[HSE03] antiperovskite MgCo3C, Pb at the Mg position, 1/8 substitution: spin polarisation of the electronic states near the Fermi level = -39.60 %, maximum site-projected spin moment = 1.701 μ_B
[EV93] ScPdNi2 [P4/mmm], Cu at the Pd position, 1/8 substitution (remark: doubtful: the average over energy may be far from the value at the Fermi level itself, and can even change the other way): spin polarisation of the electronic states near the Fermi level = -26.35 %